Simulation summary

1. monoclinic Ba2AgAuSb2 [Pc, no. 7], [100] axis strained uniaxially by +0.5%: SevenNet-0 (machine-learned potential) energy relative to the unstrained cell 0.072 meV/atom, uniaxial stress, positive in tension 0.142 GPa
2. rhombohedral Al2AsSb [R3m, no. 160], uniaxially strained by +3% along [0001], zero transverse strain: MACE-MPA-0 (machine-learned potential) energy relative to the unstrained cell 7.782 meV/atom, uniaxial stress, positive in tension 3.041 GPa
3. WC-type RuB, (10-10) in-plane biaxial strain of +1%: PET-OMAD-S (machine-learned potential) energy relative to the unstrained cell 3.603 meV/atom, mean in-plane stress, positive in tension 5.830 GPa
4. InAl2NAs2 [P3m1], -0.5% biaxial strain in the (0001) plane: PET-OMat-S (machine-learned potential) energy relative to the unstrained cell 0.565 meV/atom, mean in-plane stress, positive in tension -0.858 GPa